First-principles data

LAK ΔSCF on r2SCAN geometries gives an In atom (with a share of the trapped electrons; neighbours O at 2.13, 2.17, 2.21 and 2.27 Å; nearest metal In at 2.76 Å; 2.05 Å from the defect) at an O vacancy (charge 0; the missing O was bonded to 4 In; nearest metals In at 2.0 Å, In at 2.1 Å, In at 2.5 Å, In at 2.5 Å and Ga at 3.5 Å) in low-density non-crystalline InGaZnO4 (mass density 5.53 g/cm³) (remark: not checked against measurements; a learned potential made the glass) an In 3d core-level binding energy shift relative to the In average in the defect-free film of -0.05 eV.